vanadyl arsenate (space group Pnma), (101) face, O-terminated, with V beneath, from the bulk band edges | r²SCAN | electron affinity 6.31 eV
barium dititanate (space group Pnma), (100) face, Ba-terminated, with O and O beneath, from the bulk band edges | r²SCAN | electron affinity 1.65 eV
Cl7Cu2Rb3 (space group Ccce), (010) face, Cl-terminated, with Rb beneath, from the bulk band edges | r2SCAN+rVV10 | electron affinity 4.39 eV
CuBS2 (space group I-42d), (110) surface, ending in S over CuB, from the bulk band edges | r²SCAN | electron affinity 3.36 eV
Mo4O15Y2 (space group P21/c), (010) face, O-terminated, with O, O, Mo, O and O beneath, from the bulk band edges | r²SCAN | electron affinity 5.22 eV
TeSe2 (space group C2), (100) surface, ending in Se over Te, from the bulk band edges | HSE06 | electron affinity 4.18 eV
CrGeO6Sn (space group P42nm), (110) face, terminated by 2 O, with O beneath, from the bulk band edges | r2SCAN+U | electron affinity 6.56 eV
LuWO4 (space group P2/c), (001) surface, ending in half a plane of O over half a plane of O and O, from the bulk band edges | r2SCAN+U | electron affinity 3.84 eV